Computed values

Calculations on Co2NiGe2 in #160 (uniaxial strain ∥ [11-20]: +0.8%) with r2SCAN yield an avg. transverse strain εT of -0.315 %.
Calculations on SnSiGe2 in #156 (uniaxial strain ∥ [1-100]: +1.5%) with r2SCAN yield an avg. transverse strain εT of -0.325 %.
With HSE06, we obtain for tetragonal silver gallium sulfide (uniaxial strain ∥ [110]: -1.2%) an avg. transverse strain εT of 0.419 %.
Calculations on GaAl2B2Sb5 in #160 (uniaxial strain ∥ [0001]: -0.5%) with r2SCAN yield an avg. transverse strain εT of 0.109 %.
Calculations on SrSbBiO6 in #149 (uniaxial strain ∥ [11-20]: -3%) with r2SCAN yield an avg. transverse strain εT of 1.157 %.
With r2SCAN, we obtain for Mg4CdZnO6 in P-3m1 (-1.6% uniaxial strain along [0001]) an avg. transverse strain εT of 0.367 %.
Calculations on Sr2MnO2Cl2 in #139 (uniaxial strain ∥ [001]: +1.6%) with r2SCAN yield an avg. transverse strain εT of -0.223 %.
With r2SCAN, we obtain for LiHgBiF6 in P3 (+1% uniaxial strain along [0001]) an avg. transverse strain εT of -0.409 %.
With r2SCAN, we obtain for Mg2HfZr7Zn2 in #107 (uniaxial strain ∥ [001]: +3%) an avg. transverse strain εT of -1.170 %.
Calculations on RuPt2Al4 in #166 (uniaxial strain ∥ [0001]: -2%) with r2SCAN yield an avg. transverse strain εT of 0.525 %.
Calculations on Pb5S3Se2 in #166 (uniaxial strain ∥ [0001]: -4.5%) with r2SCAN yield an avg. transverse strain εT of 1.594 %.
Calculations on RhCu2In in #123 (uniaxial strain ∥ [001]: +1.2%) with r2SCAN yield an avg. transverse strain εT of -0.371 %.
Calculations on MgHgGe2As4 in #82 (uniaxial strain ∥ [001]: +2.4%) with r2SCAN yield an avg. transverse strain εT of -0.811 %.
With r2SCAN, we obtain for SrCu2O2 in I41/amd (-1.6% uniaxial strain along [110]) an avg. transverse strain εT of 0.491 %.
Calculations on Sn2GeSi5 in #111 (uniaxial strain ∥ [110]: +4.5%) with r2SCAN yield an avg. transverse strain εT of -0.943 %.
Calculations on wurtzite MgTe in P63mc (-1% uniaxial strain along [11-20]) with r2SCAN yield an avg. transverse strain εT of 0.329 %.
With r2SCAN, we obtain for Zn4SSe3 in #121 (uniaxial strain ∥ [001]: +1%) an avg. transverse strain εT of -0.367 %.
With r2SCAN+D3(BJ), we obtain for In4Se3S in R3m (-1% uniaxial strain along [11-20]) an avg. transverse strain εT of 0.276 %.
Calculations on zircon-type lutetium orthovanadate in #141 (uniaxial strain ∥ [001]: -1.2%) with r2SCAN yield an avg. transverse strain εT of 0.346 %.
With r2SCAN, we obtain for SrMg2N2 in #164 (uniaxial strain ∥ [1-100]: -0.75%) an avg. transverse strain εT of 0.162 %.
With r2SCAN, we obtain for Ge2SiC in #115 (uniaxial strain ∥ [110]: +2.25%) an avg. transverse strain εT of -0.516 %.
With r2SCAN+rVV10, we obtain for BP in P-6m2 (-1% uniaxial strain along [1-100]) an avg. transverse strain εT of 0.126 %.
Calculations on MnZn2CoSe4 in #111 (uniaxial strain ∥ [001]: +1.5%) with HSE06 yield an avg. transverse strain εT of -0.327 %.
With r2SCAN, we obtain for hafnon (hafnium silicate) (uniaxial strain ∥ [110]: -2%) an avg. transverse strain εT of 0.728 %.